When P on Sn's site in free-standing monolayer 1T-SnS2 is calculated with HSE06 hybrid DFT (remark: the defect holds the carrier little better than the perfect sheet does; such values missed their lab check), the (2+/1+) charge transition level above the VBM is -0.36 eV, the (2+/1+) charge transition level below the CBM is 2.88 eV and the (+2/+1) transition level referenced to vacuum is -7.80 eV.
We ran HSE06 + a hydrogenic model with r2SCAN's band mass on oxygen-site chlorine in α-Ga2O3 (R-3c) (remark: the host's gap may be too narrow; this method missed its lab check) and found that its (1+/0) charge transition level above the VBM is 4.62 eV and its (1+/0) charge transition level below the CBM is 0.02 eV.
When the ruthenium interstitial in A-type La2O3 is calculated with r2SCAN with HSE06 band edges (remark: a lower state may be missing; less sure for a partly filled d or f shell; r2SCAN misplaces the host's 4f levels; the host's gap may be too narrow), the (3+/2+) charge transition level above the VBM is 1.69 eV, the (3+/2+) charge transition level below the CBM is 3.60 eV, the (2+/1+) charge transition level above the VBM is 3.39 eV, the (2+/1+) charge transition level below the CBM is 1.90 eV, the (1+/0) charge transition level above the VBM is 3.83 eV and the (1+/0) charge transition level below the CBM is 1.45 eV.
When a hydrogen–fluorine defect pair (H_i–F_i) in monoclinic HfO2 (N↑ − N↓ equivalent to 1 μB at q = -1 and 0 μB at q = -2, higher-lying local minimum at q = -2) is calculated with HISS (remark: one charge is never the lowest (negative U); the pair isn't bound at some charges; one charge would lose its carrier to a band; this method missed its lab check), the (1−/2−) charge transition level above the VBM is 6.60 eV and the (1−/2−) charge transition level below the CBM is -0.02 eV.
We ran r2SCAN+rVV10 on r2SCAN geometries on an extra Mg atom in amorphous fluorosilicate glass (SiOF) with 7% F (mean of per-cell minimum-energy sites) (remark: not checked against measurements; the glass is a bond-switching model) and found that its (2+/0) charge transition level above the VBM is 3.69 eV.
We ran G0W0@r2SCAN + r2SCAN relaxation energies on oxygen-site phosphorus in cuprite (Cu2O) (remark: spin-orbit coupling matters here, and is left out; the carriers probably lie mostly on the host's atoms; not converged with the cell's size; not checked against measurements) and found that its (0/1−) charge transition level above the VBM is 0.73 eV.
We ran DD-RSH-CAM on the carbon interstitial in rhombohedral AlF3 (remark: a lower state may be missing; the host's gap may be too wide; this method missed its lab check) and found that its (0/1−) charge transition level above the VBM is 10.79 eV, its (0/1−) charge transition level below the CBM is 4.73 eV, its (1−/2−) charge transition level above the VBM is 13.47 eV and its (1−/2−) charge transition level below the CBM is 2.05 eV.
When interstitial Pt in 4H-SiC (P63mc) (net spin 1 μB at charge -1 and 0 μB at charge -2) is calculated with HISS (remark: this method missed its lab check), the (1−/2−) charge transition level above the VBM is 3.41 eV and the (1−/2−) charge transition level below the CBM is 0.27 eV.